Computed values

## Mg2OSe [Pmmn]
r²SCAN shifted to the HSE06 gap results
onset of direct absorption at 1 per μm: 3.78 eV
computed onset above band gap: 0.21 eV
onset of direct absorption at 10 per μm: 4.92 eV
direct absorption at 589 nm: 0.00 per μm
efficiency of an ideal solar cell 0.5 μm thick by direct absorption: 0.4 %

## NaNpCl5 [C2/c]
r²SCAN+rVV10 shifted to the HSE06 gap results
onset of direct absorption at 1 per μm: 3.50 eV
computed onset above band gap: 0.26 eV
onset of direct absorption at 10 per μm: 4.55 eV
direct absorption at 589 nm: 0.00 per μm
efficiency of an ideal solar cell 0.5 μm thick by direct absorption: 1.3 %

## Na3NbS4 [Fdd2]
r²SCAN shifted to the HSE06 gap results
onset of direct absorption at 1 per μm: 3.29 eV
computed onset above band gap: 0.10 eV
onset of direct absorption at 10 per μm: 3.47 eV
direct absorption at 589 nm: 0.00 per μm
efficiency of an ideal solar cell 0.5 μm thick by direct absorption: 2.4 %

## TlCd2InF8 [P2/m]
r²SCAN shifted to the HSE06 gap results
onset of direct absorption at 1 per μm: 4.08 eV
computed onset above band gap: 0.78 eV
onset of direct absorption at 10 per μm: 4.29 eV
direct absorption at 589 nm: 0.00 per μm
efficiency of an ideal solar cell 0.5 μm thick by direct absorption: 0.0 %

## HfO2 [Pbca]
r²SCAN shifted to the HSE06 gap results
onset of direct absorption at 1 per μm: 5.74 eV
computed onset above band gap: 0.08 eV
onset of direct absorption at 10 per μm: 6.55 eV
direct absorption at 589 nm: 0.00 per μm
efficiency of an ideal solar cell 0.5 μm thick by direct absorption: 0.0 %

## CsSrLaBr6 [P-31c]
r²SCAN+rVV10 shifted to the HSE06 gap results
onset of direct absorption at 1 per μm: 5.94 eV
computed onset above band gap: 0.06 eV
onset of direct absorption at 10 per μm: 6.02 eV
direct absorption at 589 nm: 0.00 per μm
efficiency of an ideal solar cell 0.5 μm thick by direct absorption: 0.0 %

## Rb2Tb2ZrS6 [C2/m]
r²SCAN+rVV10 shifted to the HSE06 gap results
remark: 4f levels left out
onset of direct absorption at 1 per μm: 3.44 eV
computed onset above band gap: 0.65 eV
onset of direct absorption at 10 per μm: 3.56 eV
direct absorption at 589 nm: 0.00 per μm
efficiency of an ideal solar cell 0.5 μm thick by direct absorption: 1.4 %

## Rb3Ac3HfO8 [R-3m]
r²SCAN shifted to the HSE06 gap results
onset of direct absorption at 1 per μm: 4.24 eV
computed onset above band gap: 0.39 eV
onset of direct absorption at 10 per μm: 5.25 eV
direct absorption at 589 nm: 0.00 per μm
efficiency of an ideal solar cell 0.5 μm thick by direct absorption: 0.0 %

## Sr2BiTaO6 [C2/m]
r²SCAN shifted to the HSE06 gap results
onset of direct absorption at 1 per μm: 3.63 eV
computed onset above band gap: 0.22 eV
onset of direct absorption at 10 per μm: 4.07 eV
direct absorption at 589 nm: 0.00 per μm
efficiency of an ideal solar cell 0.5 μm thick by direct absorption: 0.8 %

## GaSbO3 [R-3]
r²SCAN+rVV10 shifted to the HSE06 gap results
onset of direct absorption at 1 per μm: 4.45 eV
computed onset above band gap: 0.44 eV
onset of direct absorption at 10 per μm: 4.57 eV
direct absorption at 589 nm: 0.00 per μm
efficiency of an ideal solar cell 0.5 μm thick by direct absorption: 0.0 %

## PbCdOCl2 [P2_1/c]
r²SCAN shifted to the HSE06 gap results
onset of direct absorption at 1 per μm: 4.62 eV
computed onset above band gap: 0.26 eV
onset of direct absorption at 10 per μm: 4.78 eV
direct absorption at 589 nm: 0.00 per μm
efficiency of an ideal solar cell 0.5 μm thick by direct absorption: 0.0 %

## antifluorite Li5FeO4
r²SCAN+U shifted to the HSE06 gap results
onset of direct absorption at 1 per μm: 4.65 eV
computed onset above band gap: 0.11 eV
onset of direct absorption at 10 per μm: 5.34 eV
direct absorption at 589 nm: 0.00 per μm
efficiency of an ideal solar cell 0.5 μm thick by direct absorption: 0.0 %